compound, symmetry, case, method, remark, surface energy per unit area [J m⁻²]
(010)-oriented Zn3Mg2SSe4 surface, #44, d_slab = 8.1 Å, GAM, doubtful: it includes the strain energy of another functional's geometry, 0.37
Pb2SeTe, Pmn21, "(100) surface, 9.1 Å film", r²SCAN, -, 0.25
(10-10)-oriented Mo2HfN3 surface, #182, d_slab = 4.3 Å, HISS, doubtful: it includes the strain energy of another functional's geometry, 2.74
(010)-oriented AgMg5Ba6 surface, #65, d_slab = 9.0 Å, r²SCAN, -, 0.49
(11-20)-oriented Cu2CaS2 surface, #164, d_slab = 15.4 Å, r²SCAN+D4, -, 0.80
(010)-oriented GaInTe3 surface, #9, d_slab = 12.8 Å, HSE06, -, 0.24
(010)-oriented marcasite-type OsTe2 surface, -, d_slab = 9.6 Å, PBEsol, -, 1.28
(11-20)-oriented CsO3Br surface, #160, d_slab = 16.1 Å, PBEsol+D3, doubtful: it includes the strain energy of another functional's geometry, 0.37
Ag5Cu4, P31m, "(10-10) surface, 4.1 Å film", r²SCAN+D3(BJ), -, 1.57
(11-20)-oriented BiLi2RbCl6 surface, #148, d_slab = 9.9 Å, MACE-MPA-0 (machine-learned potential), doubtful: the cell's symmetry or starting geometry may have kept it from a lower structure, 0.17
(100)-oriented Sr2RaF6 surface, #139, d_slab = 6.3 Å, r²SCAN, -, 0.56
Zr2WSi2, P4/mbm, "(100) surface, 13.3 Å film", HSE06, doubtful: it includes the strain energy of another functional's geometry, 2.81
RhAsP, P21/c, "(100) surface, 10.9 Å film", PET-OMAD-S (machine-learned potential), -, 1.08
Mg2GeO4, Fddd, "(001) surface, 13.5 Å film", rev-vdW-DF2, doubtful: it includes the strain energy of another functional's geometry, 1.22
(110)-oriented PdPtHfMg surface, #216, d_slab = 11.4 Å, r²SCAN, -, 1.49
(110)-oriented PtMo4Ta5 surface, #123, d_slab = 4.6 Å, EAM (force field), -, 2.09